Computed values

Pb2STe (R-3m, No. 166)
functional: DFT-PBEsol
volume per atom: 29.3 Å3/atom

W3MoSi8 (Immm), (010) surface, 3.9 Å film
functional: DFT-PBE
E_vac − E_F: 4.50 eV

Li2O (Fm-3m), (111) surface, 13.2 Å film
functional: MACE-MPA-0 (machine-learned potential)
E_surf: 0.43 J/m2

ZrBaGe2 (Pmn21, No. 31)
functional: DFT (LDA)
calculated band gap: 0.00 eV

Ga3AlSb4 (P-43m, No. 215)
functional: DFT-PBEsol
theoretical density: 5.222 g/cm3
average nearest-neighbor distance: 2.651 Å
a-axis lattice constant: 6.127 Å
mean interatomic distance between gallium and its 4 nearest neighbouring atoms: 2.650 Å
mean interatomic distance between aluminum and its 4 nearest neighbouring atoms: 2.663 Å

Pt2Nb (Immm, No. 71), (010) face, 9.9 Å slab
functional: DFT-PBE
mean density of states in a window of roughly ±0.2 eV centred on E_F: 0.825 states/eV per atom

Bi2Sb2Se3Te3 (R3m, No. 160), iodine incorporated on the tellurium sublattice (site 2 of 3), x_I = 11.1%
functional: rVV10
a-axis lattice constant: 4.347 Å
cell parameter along the c axis: 59.70 Å
⟨d⟩ from the doped site to its 3 NNs: 3.257 Å
relative change in volume per atom: 1.751 %

SnCuNi2 (Ama2, No. 40), (100) face, 8.5 Å slab
functional: DFT-r2SCAN
E_vac − E_F: 4.74 eV

luzonite-type Ga3InAs4
functional: PET-OMat-S+D3(BJ) (machine-learned potential)
volume per atom: 24.3 Å3/atom

SiGe (Ama2), (100) surface, 7.8 Å film, hydrogen-capped
functional: DFT-PBEsol
electron affinity (EA): 3.50 eV

TaHfCN (R3m, No. 160), neutral missing nitrogen atom, supercell of 28 atoms
functional: DFT-PBE
mean density of states in a window of roughly ±0.4 eV centred on E_F: 0.315 states/eV per atom

TiMg2GeO6 (R3, No. 146)
functional: DFT-PBE
ΔE_f: -2.46 eV per atom